DFT results

MnAg3 intermetallic [I4/mmm, no. 139], using the MnPd3 cell parameters by PBEsol → calculated electronic band gap 0.00 eV
Li2RaGeSe4 [I-42m, no. 121] by PBEsol → calculated electronic band gap 1.31 eV
strontium rhodium nickel phosphide (Sr2Rh4NiP3) [P-4m2, no. 115], (100) in-plane biaxial strain of +1% by PBEsol+DMFT → calculated electronic band gap 0.00 eV
ordered ZrS0.5Se1.5 [P-1, no. 2] by HSE06+D3(BJ) → calculated electronic band gap 1.05 eV
Ba2AgAu4Sb3 [P-4m2], +0.75% uniaxial strain along [110] by HSE06 → calculated electronic band gap 0.00 eV
Al6PAs5 [R3, no. 146] by r2SCAN → calculated electronic band gap 2.13 eV
NdOI [P4/nmm, no. 129], using the NdOAt cell parameters by rVV10+SOC (remark: doubtful: the gap is so narrow that the bands may be crossed or inverted) → calculated electronic band gap 0.05 eV
ScPTe [P4/nmm, no. 129], using the ScAsTe cell parameters by SCAN+rVV10 → calculated electronic band gap 0.00 eV
ordered Y3Sc0.5In0.5N4 [C2/m, no. 12], (001) in-plane biaxial strain of -1% by optB88-vdW → calculated electronic band gap 0.49 eV
RhAgP2O8 [C2/m, no. 12], (001) in-plane biaxial strain of +3%, no out-of-plane cell relaxation by MS-PBEl → calculated electronic band gap 0.00 eV
BaSrTi2Sn4O12 [I4mm], -2% biaxial strain in the (001) plane by HSE06 → calculated electronic band gap 2.25 eV
Y2Si2O7 [Fd-3m, no. 227], uniaxial [110] strain of +1% by HSE06 → calculated electronic band gap 6.64 eV
Mo3S2Te4 [P3m1, no. 156], under 4.5 GPa pressure by sX-LDA → calculated electronic band gap 0.00 eV
Fe5Ni6Sn intermetallic [C2/m, no. 12] by HSE12s → calculated electronic band gap 0.00 eV
BePb3Te3S [R3m, no. 160] by HISS+SOC → calculated electronic band gap 1.02 eV
Au4AgSb [Cmmm] by HSE06 → calculated electronic band gap 0.00 eV
indium bismuth antimonide (In2BiSb) [P2_1/m, no. 11], (100) in-plane biaxial strain of +1.5% by HSE06 → calculated electronic band gap 0.00 eV
strontium calcium tin oxide (Sr2CaSnO) [P4/mmm, no. 123] by MS1 → calculated electronic band gap 0.00 eV
La2TaN3O [Immm, no. 71] by HSE06 → calculated electronic band gap 1.26 eV
In3Ga2As5 [C2], +2.4% biaxial strain in the (100) plane, other dimensions held by rev-vdW-DF2 → calculated electronic band gap 0.00 eV
barium aluminum oxide (BaAl4O7) [C2/c, no. 15] by HSE06 → calculated electronic band gap 5.44 eV
Ru4Pd5 intermetallic [I4/mmm, no. 139] by GAM → calculated electronic band gap 0.00 eV
In5GaP3Sb3 [P3m1], +2.4% uniaxial strain along [0001] by LDA → calculated electronic band gap 0.00 eV
Ag5Al4 intermetallic [P-1, no. 2], uniaxial [001] strain of -0.75% by PBEsol → calculated electronic band gap 0.00 eV
ordered In0.75Ga0.25Te0.25Se0.75 [R3m, no. 160], [11-20] axis strained by -2.4%, remaining dimensions unchanged by PBEsol+D3(BJ) (remark: doubtful: the gap is so narrow that the bands may be crossed or inverted) → calculated electronic band gap 0.08 eV
Nb2VC [P63/mmc] by PBEsol → calculated electronic band gap 0.00 eV
lithium platinum hydride (Li2PtH6) [Fm-3m, no. 225], uniaxial [110] strain of +2% by GLLB-SC → calculated electronic band gap 4.75 eV
NbAg3 intermetallic [P4/nmm, no. 129], uniaxial [001] strain of -1.5% by HSE06 → calculated electronic band gap 0.00 eV
ordered RbTa0.75Nb0.25O3 [Im-3m, no. 229] by PBEsol → calculated electronic band gap 1.89 eV
lead tin mercury selenide (PbSn2HgSe4) [P2/m, no. 10] by TM → calculated electronic band gap 0.00 eV
Ca4Al4P4CN3 [I4mm, no. 107], using the Ca4Fe4P4CN3 cell parameters by r2SCAN-L → calculated electronic band gap 0.00 eV
strontium selenide (SrSe2) [Pnnm, no. 58] by HSE06 → calculated electronic band gap 2.47 eV